Simulation summary

Zr4Al3C6 [P6_3/mmc], +2% [11-20] uniaxial strain, lateral dimensions fixed by PET-OMat-S (machine-learned potential) => E_strained − E_unstrained 5.933 meV atom⁻¹, uniaxial stress (tension positive) 7.510 GPa
GaAlO3 [R3c], -1.5% axial strain in the [0001] direction by SevenNet-l3i5 (machine-learned potential) => E_strained − E_unstrained 2.177 meV atom⁻¹, uniaxial stress (tension positive) -4.936 GPa